Calculated properties

DFT-PBEsol predicts that titanium ruthenium phosphide (TiRu2P2) (No. 139) (in the ScRu2P2 lattice) has a density of states N(E) averaged over approximately E_F ± 0.2 eV of 0.564 states/eV per atom, a direction-averaged ω_p of 4.183 eV, a Drude ħω_p (ab-plane component) of 3.731 eV, a c-axis unscreened plasma energy of 4.965 eV, a product of resistivity and electron mean free path, averaged over directions of 12.61 10⁻¹⁶ Ω m² and a (ρλ)_ab of 14.88 10⁻¹⁶ Ω m².
DFT-HSE06 gives magnesium cadmium niobium sulfide (MgCdNb2S7) (No. 5) a mean nearest-neighbour (NN) distance of magnesium for a coordination number of 6 of 2.631 Å and a mean nearest-neighbour (NN) distance of cadmium for a coordination number of 6 of 2.734 Å.
DFT-r2SCAN gives Y3AsBi2 (No. 164) a theoretical density of 7.222 g/cm3, an average nearest-neighbor distance of 3.046 Å, a lattice parameter a of 4.329 Å, a lattice constant c of 10.76 Å and a ⟨d⟩ from the As site to its 6 NNs of 2.966 Å.
vdW-DF3-opt2 gives the Nb-Ru compound NbRu2 (No. 187) a density of states N(E) averaged over approximately E_F ± 0.2 eV of 1.065 states/eV per atom.